HSE06-D3(BJ) on r2SCAN+rVV10 geometries run on a bilayer of BiTeCl (Te-Bi-Cl from the bottom) sliding from AbC AbC to AbC BcA stacking, sites lettered from the bottom, anions in capitals (remark: not checked against measurements) finished: change in the electrostatic potential step (vacuum above minus below) = 63.3 mV, switchable 2D polarization (half the magnitude of the change in the vertical dipole per area) = 0.280 pC/m
HSE06-D3(BJ) on r2SCAN+rVV10 geometries run on antiparallel CdI₂-type bilayer of PbBr₂ shearing from AbC AcB into AbC BaC stacking, stacking order: bottom → top, anions: uppercase (remark: not checked against measurements) finished: change in the electrostatic potential step (vacuum above minus below) = 68.7 mV, switchable 2D polarization (half the magnitude of the change in the vertical dipole per area) = 0.304 pC/m
HSE06-D3(BJ) on r2SCAN+rVV10 geometries run on a bilayer of boron phosphide on MoSSe (S-Mo-Se from the bottom) sliding from AbA Bc to AbA Ca stacking, sites lettered from the bottom, anions in capitals, strained to a common lattice (remark: not checked against measurements; only one of the two stackings is stable, so it can't switch) finished: change in the electrostatic potential step (vacuum above minus below) = -17.7 mV, switchable 2D polarization (half the magnitude of the change in the vertical dipole per area) = 0.078 pC/m
DFT (LDA) run on bilayer of α-In2Se3-type In2Te3 (fourfold side down) sliding from AbBcA BaAcB to AbBcA CbBaC stacking, stacking order: bottom → top, anions: uppercase (remark: not checked against measurements; rough, as the gap is nearly or fully closed; a layer's own planes slip at some shifts, so it may keep its form only by symmetry) finished: change in the electrostatic potential step (vacuum above minus below) = -10.1 mV, switchable 2D polarization (half the magnitude of the change in the vertical dipole per area) = 0.045 pC/m, peak interlayer shear stress (out of AbBcA CbBaC stacking) = 485 MPa